DFT results

Ni2MoO6 (space group P-3) by r2SCAN+U → volume 13.0 Å^3/atom
AlZrMoS5 (space group R-3m) by r2SCAN+rVV10 → volume 19.7 Å^3/atom
Ba3Ru2P4 (space group I4/mmm) by r2SCAN meta-GGA → volume 28.4 Å^3/atom
Ge2Si3Se5 (space group P-4m2) by r2SCAN+rVV10 → volume 24.0 Å^3/atom